First-principles data

- Ga6PdY in P4/mmm, #123: r²SCAN modulus of rigidity (G) 19 GPa, Young's modulus E 53 GPa
- Zn5Cu6Mg in C2/m, #12: r²SCAN modulus of rigidity (G) 43 GPa, Young's modulus E 115 GPa
- V3Ir2AlO12 in Imm2, #44: r2SCAN+U modulus of rigidity (G) 58 GPa, Young's modulus E 150 GPa
- V4CaO10 in Pmm2, #25: r2SCAN+U modulus of rigidity (G) 36 GPa, Young's modulus E 90 GPa
- Ga4Te3Se3 in P1, #1: r2SCAN+rVV10 modulus of rigidity (G) 21 GPa, Young's modulus E 51 GPa
- TaAu3Te4 in P-43m, #215: r2SCAN+rVV10 modulus of rigidity (G) 18 GPa, Young's modulus E 45 GPa
- InAuAgSb in P3m1, #156: LDA modulus of rigidity (G) 25 GPa, Young's modulus E 70 GPa
- PtNi4Co4 in I4/mmm, #139: r²SCAN modulus of rigidity (G) 102 GPa, Young's modulus E 265 GPa
- BeMoSi in Fdd2, #43: PBEsol modulus of rigidity (G) 94 GPa, Young's modulus E 244 GPa
- Bi3Lu2Sm in P-3m1, #164: r²SCAN modulus of rigidity (G) 38 GPa, Young's modulus E 93 GPa
- WSi12As6 in P-1: r²SCAN modulus of rigidity (G) 25 GPa, Young's modulus E 67 GPa
- CaY2S4 in Fd-3m: r²SCAN modulus of rigidity (G) 16 GPa, Young's modulus E 44 GPa
- Se11S in C2, #5: r2SCAN+rVV10 modulus of rigidity (G) 11 GPa, Young's modulus E 28 GPa
- CoU in I2_13, #199: r²SCAN modulus of rigidity (G) 71 GPa, Young's modulus E 193 GPa
- MoV2C3 in P6_3/mmc, #194: r²SCAN modulus of rigidity (G) 247 GPa, Young's modulus E 594 GPa
- MgSc3O in Pm-3m, #221: r²SCAN modulus of rigidity (G) 68 GPa, Young's modulus E 162 GPa